Calculated properties

Compound, Case, Method, Remark, Result
Ge(100) 2×1 with both atoms of every dimer bearing one Cl, "etch step (*Ge)2GeCl2 → the surface without it + GeCl2(g) (GeCl2 leaving; once the site has reacted with 1 Cl2), 1.28 nm² surface cell", rev-vdW-DF2//r2SCAN+rVV10, r2SCAN+rVV10 missed its lab check on desorption; includes the strain of a crowded layer, ΔE_rxn (to separated products) 0.30 eV; ΔE_des of the gaseous product 0.25 eV
the reaction Cu(CH3C(O)CHC(CH2)O)* → Cu* + CH3C(O)CHC(CH2)O* on Al-terminated θ-CuAl2(001), -, rev-vdW-DF2, this method puts whole depositions too far uphill; the surface itself rearranges, ΔE of reaction with adsorbates at infinite separation -0.78 eV
reaction H2O* + O* → 2 OH* on Ni/Si-terminated NiSi(010) (axes b < a < c), -, RPBE//rev-vdW-DF2, not checked against measurements, ΔE of reaction with adsorbates at infinite separation -0.64 eV
Si(111) with one H on each top Si atom, "etch step (*Si)GeHF2 → *SiF + GeHF(g) (GeHF leaving), 1.15 nm² surface cell", HSE06-D3(BJ)//r2SCAN+rVV10, r2SCAN+rVV10 missed its lab check on desorption, ΔE_rxn (to separated products) 1.32 eV
amorphous HfO2 with 6.7 OH per nm², "reaction PH2(tBu) → PH(tBu)* + H* (PH2(tBu) = (tert-butyl)phosphine), 1.19 nm² cell", HSE06-D3(BJ)//r2SCAN+rVV10, not checked against measurements; one patch of a glass that a learned potential made, "reaction energy to the adsorbed products, relative to the separated reactants 0.54 eV"
4H-SiC (11-20) surface with the remaining sites H-covered, "reaction BH3(g) → BH2* + H* (dissociative adsorption; BH2 goes to the C atom and H to the Si atom) at two bonded surface atoms (bare Si and bare C), 1.07 nm² surface cell", r2SCAN+rVV10, not checked against measurements, "reaction energy ΔE, separated reactants → product -3.18 eV"
elementary step Si2Cl6_ad → 2 SiCl3_ad on Si-terminated CoSi2(111), -, RPBE//rev-vdW-DF2, not checked against measurements, ΔE of reaction with adsorbates at infinite separation -0.98 eV
elementary step CCHNC* → CHC* + CN* on CoSi(100) with mixed Co/Si termination, -, r2SCAN+rVV10//rev-vdW-DF2, not checked against measurements; the slab's lower magnetic state isn't used, ΔE of reaction with adsorbates at infinite separation 0.27 eV
W(110) with 0.9 F per nm² on its terrace, "etch step *WF + *F → WF2(g) (the W is an adatom, and takes F from the terrace), 1.13 nm² cell", rev-vdW-DF2//r2SCAN+rVV10, not checked against measurements, ΔE_rxn before desorption of the products -0.23 eV
methylated silica glass (SiCOH) with three Si atoms per methyl group (simulation cell Si30C10O55H30), "reaction Si-O + HCl → Si-Cl + H-O of one molecule with one Si-O bond, lowest value found among bonds of this type", rev-vdW-DF2 on r2SCAN+rVV10 geometries, the same calculation in r2SCAN+rVV10 missed its lab check on reaction energies; the glass is a bond-switching model, "ΔE_rxn (vs. free molecule + empty glass, negative = favourable) -0.35 eV"
dissociation of adsorbed CH3CHCHCH2 into adsorbed CH2CHCHCH2 and H on Mo(110), -, rev-vdW-DF2, not checked against measurements, ΔE of reaction with adsorbates at infinite separation -0.53 eV
"Al3Sc(111), Al/Sc-terminated: C2H6* → 2 CH3*", -, rev-vdW-DF2, not checked against measurements, ΔE of reaction with adsorbates at infinite separation 0.16 eV
cyclo[CCHCHCHCH]* ⟶ cyclo[CCCHCHCH]* + H* on TaSi2(10-12) with Si termination, -, optB88-vdW//rev-vdW-DF2, not checked against measurements; the surface itself rearranges, ΔE of reaction with adsorbates at infinite separation -0.18 eV
amorphous SiBCN network in which 8% of the atoms are hydrogen (simulation cell Si28B24N54C8H10), "reaction B-N + NH3 → B-NH2 + H-N of one molecule with one B-N bond, at one 1.46 Å bond selected for its low-energy transition state, attacked B coordinated to 1 N and 2 C, leaving N to 1 B and 2 Si at 98° and 130° to that bond", rev-vdW-DF2 on r2SCAN+rVV10 geometries, the same calculation in r2SCAN+rVV10 missed its lab check on reaction energies; the glass is a bond-switching model; this glass's gap and easiest reactions may be those of defects; the attacked bond doesn't fully break, "ΔE_rxn (vs. free molecule + empty glass, negative = favourable) -0.59 eV"
Al(CH3)2I(ads) → Al(CH3)2(ads) + I(ads) on Al-terminated Al3Ti(110), -, r2SCAN+rVV10//rev-vdW-DF2, this method puts whole depositions too far uphill; an adsorbate has partly split, ΔE of reaction with adsorbates at infinite separation -0.12 eV
dissociation of adsorbed CHCHCHCCHC into adsorbed CCHCHCCHC and H on Rh(111), -, optB88-vdW//rev-vdW-DF2, not checked against measurements, ΔE of reaction with adsorbates at infinite separation -0.22 eV
reaction CH2CO* + O* → CHCO* + OH* on the Ir(111) surface, -, RPBE//rev-vdW-DF2, not checked against measurements, ΔE of reaction with adsorbates at infinite separation -0.15 eV
geminal-silanol-terminated α-quartz SiO2(0001) (9.7 OH nm⁻²), "etch step (*O)2SiF2 + COF2(g) → (*O)SiF3 + *OCOF (COF2 breaking the Si-O back bond), 1.44 nm² surface cell", r2SCAN+rVV10, not checked against measurements; other bonds change too, ΔE_r for the best of the sites examined (separated reactants to product) 0.17 eV
methylated silica glass (SiCOH) with three Si atoms for every two methyl groups (simulation cell Si27C18O45H54), "reaction Si-CH3 + NH3 → Si-NH2 + CH4 of one molecule with one Si-CH3 bond, a single 1.83 Å bond, picked for its low TS energy, between the attacked Si (bound to 3 O, 1 C) and the leaving C (bound to 3 H, 1 Si, angles to the bond 110°, 110°, 113°)", r2SCAN on r2SCAN+rVV10 geometries, the same calculation in r2SCAN+rVV10 missed its lab check on reaction energies; the glass is a bond-switching model, "reaction energy (relative to the gas-phase molecule and pristine glass, by-product in the gas phase, negative if exothermic) -0.76 eV"
amorphous phase of HfSiO4, "reaction Si-O + H2 → Si-H + H-O of one molecule with one Si-O bond, for one representative 1.61 Å Si–O bond, attacked Si coordinated by 4 O, leaving O by 2 Si, Si–O–Si angle 136°", rev-vdW-DF2 on r2SCAN+rVV10 geometries, the same calculation in r2SCAN+rVV10 missed its lab check on reaction energies; a learned potential made the glass; other bonds change too; the search is unsure in glasses with a metal; the attacked bond doesn't fully break, "ΔE_rxn (vs. free molecule + empty glass, negative = favourable) 1.67 eV"
a-Al2O3 (7.2 OH/nm²), "reaction O-[C6H15Si]* + MoCl5 → O-MoCl4* + [C6H15Si]Cl at a full inhibitor layer of butyl(dimethylamino)dimethylsilane (bound by SiMe2(nBu)(NMe2) + H* → SiC6H15* + C2H7N; 2.7 per nm²), 1.11 nm² supercell", rev-vdW-DF2//r2SCAN+rVV10, not checked against measurements; one patch of a glass that a learned potential made; the slab has a lower form, "reaction energy to the adsorbed products, relative to the separated reactants 0.05 eV"
reaction Al(C2H5)(Cp)* → Al(Cp)* + C2H5* on Al-terminated Al3Ta(110), -, optB88-vdW//rev-vdW-DF2, this method puts whole depositions too far uphill, ΔE of reaction with adsorbates at infinite separation 0.10 eV
reaction cyclo[CH(SiCl3)CHCHCHCH]* → (Cp)* + SiCl3* on Si-terminated NbSi2(10-12), -, optB88-vdW//rev-vdW-DF2, not checked against measurements, ΔE of reaction with adsorbates at infinite separation -0.21 eV
the reaction CHNH* → CH* + NH* on Si-terminated hexagonal MoSi2(10-11), -, rev-vdW-DF2, not checked against measurements, ΔE of reaction with adsorbates at infinite separation -0.34 eV
dissociation of adsorbed CH3OH into adsorbed CH2OH and H on Ni(111), -, rev-vdW-DF2, not checked against measurements, ΔE of reaction with adsorbates at infinite separation 0.05 eV
bare Cu(111) slab, "reaction CH3S* + H2 → MeSH + H* at a full inhibitor layer of methanethiol (bound by MeSH → CH3S* + ½ H2; 6.1 per nm²), 1.48 nm² supercell", RPBE//r2SCAN+rVV10, r2SCAN+rVV10 missed its lab check on layers' densities and losses, "reaction energy to the adsorbed products, relative to the separated reactants 0.65 eV; net reaction energy with reactants and products at infinite separation 0.20 eV; net reaction energy with reactants and products at infinite separation and the surface annealed -0.03 eV; energy required to desorb the gaseous product -0.45 eV"
bare (101) surface of anatase TiO2, "reaction Hf(NMe2)3* → Hf(NMe2)2* + NMe2* (further dissociation; following Hf(NMe2)4 → Hf(NMe2)3* + NMe2*; the grafted Hf is bonded to three O of the surface), 1.16 nm² surface cell", RPBE//r2SCAN+rVV10, not checked against measurements, reaction energy 0.38 eV
amorphous InGaZnO4 with 6.9 OH per nm², "reaction O-H* + O-AlMe(OiPr)* → (O)2Al(OiPr)* + CH4 (later ligand exchange; following O-H* + AlMe2(OiPr) → O-AlMe(OiPr)* + CH4; the grafted Al is bonded to two O of the surface), 1.16 nm² cell", r2SCAN+rVV10, not checked against measurements; one patch of a glass that a learned potential made, reaction energy with products at infinite separation 1.00 eV; reaction energy to the separated products at the best site found 0.75 eV; energy of reaction to the adsorbed products (desorption not included) 0.79 eV; energy of desorption of the gaseous product 0.21 eV
the reaction NiF* → Ni* + F* on Ni-terminated δ-Ni2Si(100) (axes b < a < c), -, r2SCAN+rVV10//rev-vdW-DF2, this method puts whole depositions too far uphill, ΔE of reaction with adsorbates at infinite separation -0.46 eV
"H/Si0.5Ge0.5(100)-(2×1) (two H per dimer, one on each atom)", "reaction Si-H* + BuSH → Si-SBu* + H2 (BuSH = butanethiol), 1.22 nm² supercell", rev-vdW-DF2//r2SCAN+rVV10, not checked against measurements; one random arrangement of the alloy, "reaction energy to the adsorbed products, relative to the separated reactants -0.86 eV; net reaction energy with reactants and products at infinite separation -0.81 eV; energy required to desorb the gaseous product 0.05 eV"
Au(111) at a terrace loading of 5.2 Cl/nm², "etch step *AuCl + *Cl → AuCl2(g) (the Au is an adatom, and takes Cl from the terrace), 1.16 nm² surface cell", rev-vdW-DF2//r2SCAN+rVV10, not checked against measurements, ΔE_rxn before desorption of the products -0.76 eV
uncovered Ru(0001) surface, "reaction SiHMe3 → SiMe3* + H* (dissociative adsorption), 1.01 nm² surface cell", rev-vdW-DF2//r2SCAN+rVV10, not checked against measurements, "reaction energy ΔE, separated reactants → product -1.75 eV"